DFT results

rhombohedral ScRbTe$_{2}$ (space group R-3m) by HSE06 (remark: without LO-TO splitting) -> highest-frequency Γ mode without LO–TO splitting 243 cm-1
triclinic C$_{18}$H$_{12}$ClN$_{3}$O$_{3}$ (space group P-1), at 8 GPa by rVV10 (remark: without LO-TO splitting) -> highest-frequency Γ mode without LO–TO splitting 3301 cm-1
hexagonal V$_{2}$CS (space group P6$_{3}$/mmc) by PET-MAD-S 1.6 (machine-learned potential) (remark: without LO-TO splitting) -> highest-frequency Γ mode without LO–TO splitting 598 cm-1
orthorhombic Ga$_{3}$BiN$_{4}$ (space group Pmm2) by GFN1-xTB (tight binding) (remark: without LO-TO splitting) -> highest-frequency Γ mode without LO–TO splitting 515 cm-1
trigonal Zn$_{2}$SrTe$_{3}$ (space group P-3m1) by PBEsol (remark: without LO-TO splitting) -> highest-frequency Γ mode without LO–TO splitting 152 cm-1
monoclinic MoZn$_{2}$O$_{4}$ (space group C2/c) by MACE-MPA-0 (machine-learned potential) (remark: without LO-TO splitting) -> highest-frequency Γ mode without LO–TO splitting 814 cm-1
tetragonal Zn$_{5}$Ag (space group P4/mmm) by HSE06 (remark: without LO-TO splitting) -> highest-frequency Γ mode without LO–TO splitting 168 cm-1
ScMnH5 (space group C2/c) by r²SCAN (remark: doubtful; without LO-TO splitting) -> highest-frequency Γ mode without LO–TO splitting 2044 cm-1
tetragonal Al$_{3}$Cd$_{4}$CuBa$_{2}$ (space group P-4m2) by MACE-MPA-0 (machine-learned potential) (remark: without LO-TO splitting) -> highest-frequency Γ mode without LO–TO splitting 206 cm-1
monoclinic CuW$_{5}$ (space group C2/m) by PBEsol (remark: without LO-TO splitting) -> highest-frequency Γ mode without LO–TO splitting 219 cm-1
C18H12Br4 (space group P-1), at 6 GPa by rVV10 (remark: without LO-TO splitting) -> highest-frequency Γ mode without LO–TO splitting 3173 cm-1
hexagonal AlCr$_{2}$TaC$_{2}$ (space group P6$_{3}$/mmc) by HSE06 (remark: without LO-TO splitting) -> highest-frequency Γ mode without LO–TO splitting 699 cm-1
trigonal GaCdInF$_{6}$ (space group P312) by PET-MAD-S 1.6 (machine-learned potential) (remark: without LO-TO splitting) -> highest-frequency Γ mode without LO–TO splitting 503 cm-1
cubic GaYF$_{6}$ (space group Fm-3m) by PBEsol (remark: without LO-TO splitting) -> highest-frequency Γ mode without LO–TO splitting 642 cm-1
tetragonal W$_{3}$Ge$_{4}$ (space group I4/mmm) by PET-OMAD-S (machine-learned potential) (remark: without LO-TO splitting) -> highest-frequency Γ mode without LO–TO splitting 255 cm-1
monoclinic C$_{2}$H$_{2}$N$_{6}$O$_{4}$ (space group P2$_{1}$/c) by HSE06+D3(BJ) (remark: without LO-TO splitting) -> highest-frequency Γ mode without LO–TO splitting 3218 cm-1